Calculated properties

[r²SCAN] ordered CdSn0.5Ge0.5N2 [#31], (120) facet: surface energy = 1.33 J/m²
[r²SCAN] Ti5VC6 [#12], (131) facet: surface energy = 1.63 J/m²